First-principles data

[HISS] near-interfacial V_O defect with one N atom added, a-SiO2 on a-InGaZnO4, model #2, within non-crystalline InGaZnO4, 0.5 Å from interface no. 2 (remark: one site in one model; the same calculation in HSE06 missed its lab check): thermodynamic charge-state transition energy (+1/-1) measured from the valence band top of amorphous InGaZnO4 = 1.99 eV
[HISS] N_O point defect close to the interface of amorphous Al2O3 on amorphous InGaZnO4, within non-crystalline InGaZnO4, 2.5 Å from interface no. 1 (remark: one site in one model; a nearby site is lower; a lower state of another sort isn't counted; includes a wider rearrangement of the stack; its depth differs with its charge; the same calculation in HSE06 missed its lab check): thermodynamic charge-state transition energy (+3/+2) measured from the valence band top of amorphous InGaZnO4 = 2.13 eV